Simulation summary

With HSE06 ΔSCF on r²SCAN geometries, we obtain for an In atom (neighbours O at 2.09, 2.11, 2.12, 2.16, 2.19 and 2.29 Å; nearest metal Zn at 3.25 Å; 2.58 Å from the defect) at interstitial H (charge +1; as a hydroxyl; nearest metals In at 2.6 Å, In at 2.6 Å, In at 2.6 Å, Ga at 2.7 Å and In at 2.8 Å) in amorphous In-Ga-Zn-O (In:Ga:Zn = 3:1:1) (remark: not checked against measurements; a learned potential made the glass; includes a lasting rearrangement of the glass; without the cell's charged background, about 0.2 eV higher per unit of positive charge) a core-electron binding energy shift ΔCEBE of In 3d from the In mean in the defect-free film of 0.05 eV.
Calculations on an In atom (neighbours O at 2.03, 2.12, 2.12, 2.25, 2.35 and 2.52 Å; nearest metal In at 3.09 Å) in amorphous In-Ga-Zn-O (In:Ga:Zn = 5:1:6) (defect-free, quenched sample 7) with HSE06 ΔSCF on r²SCAN geometries (remark: not checked against measurements; a learned potential made the glass) yield a core-electron binding energy shift ΔCEBE of In 3d from the In mean in the defect-free film of 0.14 eV.